Formula & Theory & Remark & Reaction energy at infinite separation of the adsorbed species [eV] \\
\hline
CH$_3$CCHC(C)O* → CH$_3$CCHCC* + O* on Mo(321) & r2SCAN+rVV10//rev-vdW-DF2 & not checked against measurements & -1.62 \\